First-principles data

RbInSe (Cmcm), -1% uniaxial strain along [010]
functional: PBEsol
lowest optical phonon at the zone centre (negative if imaginary): 41.23 cm⁻¹

In1 Mg4 Nb1 O8 (F-43m, No. 216)
functional: r2SCAN
lowest optical phonon at the zone centre (negative if imaginary): 132.5 cm⁻¹
mean lattice thermal conductivity at 300 K: 11.12 W/(m K)
mean lattice thermal conductivity at 300 K with a single isotope of each element: 11.15 W/(m K)

Au1 Ga3 Ni4 (P4/mmm, No. 123)
functional: r2SCAN
formation energy: -0.28 eV per atom

Ta3 W2 Zr1 (P4/mmm, No. 123), +3% uniaxial strain along [001], other dimensions held
functional: r2SCAN+SOC
theoretical band gap: 0.00 eV

Cu2O (Pn-3m), +3% biaxial strain in the (110) plane, other dimensions held
functional: r2SCAN
mean distance to the nearest neighbour: 1.875 Å
shortest distance from O to its first shell of neighbours: 1.873 Å
longest distance from O to its first shell of neighbours: 1.879 Å

Hg1 Pb4 S1 Te4 (R3m, No. 160)
functional: r2SCAN
hole mass (harmonic mean over directions): 0.496 m_e

ordered Mg<sub>0.8</sub>Hg<sub>0.2</sub>O (I4/m, No. 87)
functional: SevenNet-0 (machine-learned potential)
formation energy: -2.15 eV per atom

Cd3Hg3S2Se4 (P3m1)
functional: vdW-DF3-opt1
formation energy: -0.40 eV per atom

Hg1 S1 Se1 Zn1 (P6<sub>3</sub>mc, No. 186)
functional: LDA
formation energy: -0.48 eV per atom

niningerite (MgS)
functional: HSE06+BSE
refractive index at 589 nm with excitons: 2.579
experimental value: refractive index = 2.271 (at 589 nm, 298 K)

Cu1 Ru1 Sc1 Zr1 (P4mm, No. 99)
functional: MACE-MPA-0 (machine-learned potential)
elastic constant C44: 43.95 GPa
Poisson's ratio (Hill average): 0.317
longitudinal speed of sound in a polycrystal: 4.981 km/s
transverse speed of sound in a polycrystal: 2.576 km/s
elastic Debye temperature: 332.0 K

Cu1 Ga2 Ir2 Mn1 Ti2 (P-4m2, No. 115)
functional: PBEsol
bulk modulus: 217 GPa